diamond cubic Si (space group Fd-3m), Ag on Si's site next to interstitial H, charge +1, spin 1/2, about C1 symmetry, nucleus: Si with 4 Si at 2.35 to 2.36 Å, 3.74 Å from the atom with the most spin
functional: PBEsol on HSE06 geometries
remark: the isotropic part lacks core polarization
isotropic ²⁹Si hyperfine coupling a: -13.6 MHz
axial ²⁹Si hyperfine coupling b (A∥ = a + 2b): -3.87 MHz